{"formula": "Ga₄N₃P", "sg": "P6̄m2", "xc": "PBEsol+D3", "remark": "doubtful: it includes the strain energy of another functional's geometry", "energy of formation [eV per atom]": 0.23}
{"formula": "BeCdNCl", "sg": "P3m1", "xc": "PET-OMAD-S (machine-learned potential)", "energy of formation [eV per atom]": -0.34}